rhombohedral Li1 O1 Tl1 in R-3m / rev-vdW-DF2 / mean atomic volume: 15.7 Å³ per atom
trigonal B1 Bi1 Hf1 in P-3m1 / r²SCAN+D4 / mean atomic volume: 19.0 Å³ per atom
Cs3NiO2(O2) in P-1 / r²SCAN+U / mean atomic volume: 23.2 Å³ per atom
tetragonal In4 La1 Rh4 in I4/mmm / r²SCAN / mean atomic volume: 19.5 Å³ per atom
MnVSe2 in Fd-3m / r²SCAN / mean atomic volume: 19.4 Å³ per atom
hexagonal Al3 Fe1 Zr2 in P63/mmc / r²SCAN / mean atomic volume: 17.0 Å³ per atom
Na5Rh2RuO8 in C2/m / r²SCAN / mean atomic volume: 10.9 Å³ per atom
Ca3NiMn6O16 in Cm / r²SCAN / mean atomic volume: 11.3 Å³ per atom